Simulation summary

crystal  space group  case  functional  remark  result
ordered Ta0.5Nb0.5Ir  No. 123  -0.8% equibiaxial strain in (001)  MACE-MPA-0 (machine-learned potential)  without LO-TO splitting  highest phonon wavenumber at q = 0 (without LO–TO splitting) 197 cm^-1
Li3YBr6  Fm-3m  -  MACE-MPA-0 (machine-learned potential)  -  frequency of the lowest Γ-point optical mode (negative values denote imaginary frequencies) -189.3 cm^-1